Simulation summary

With HSE06, we obtain for a Si dangling bond (backed by three C) with added OH near the interface of SiO2 on the polar faces of 4H-SiC (model 2) (interface 1 (SiO2 on the silicon face, (0001), of 4H-SiC), 0.8 Å into the 4H-SiC) (remark: one site in one model; the site was built around H, so may be tight; a lower structure may be missing; its depth differs with its charge; not checked against measurements) a passivation reaction energy (negative if exothermic) exchanging atoms with O2 molecules and H2 molecules (Fermi level at mid-gap of 4H-SiC) of -4.14 eV and a passivation reaction energy (negative if exothermic) from H2O, releasing 1/2 H2, Fermi level at mid-gap of 4H-SiC of -1.53 eV.
With HSE06, we obtain for a Ge dangling bond (backed by two Si and one Ge) with added OH near the interface of SiO2 on relaxed Si0.25Ge0.75(001) (0.9 Å into the Si0.25Ge0.75 from interface 1) (remark: one site in one model; the site was built around H, so may be tight; a lower structure may be missing; not checked against measurements) a passivation energy with atoms taken from or released to O2 and H2 molecules, EF at mid-gap of Si0.25Ge0.75 (negative exothermic) of -3.29 eV and a passivation ΔE (exothermic negative) for reaction with H2O giving off 1/2 H2, Fermi level at gap center of Si0.25Ge0.75 of -0.67 eV.
With r2SCAN, we obtain for an N dangling bond (backed by two Si) with added OH near the interface of nitrided SiO2 on Si(001) (2.0 Å from interface 2 on the amorphous SiO2 side) (remark: one site in one model; the site was built around H, so may be tight; a lower structure may be missing; not checked against measurements) a passivation ΔE referenced to molecular O2 and H2, midgap Fermi level of Si, negative if exothermic of -1.17 eV and a ΔE_pass (from H2O, 1/2 H2 released, EF at Si midgap, negative if exothermic) of 1.32 eV.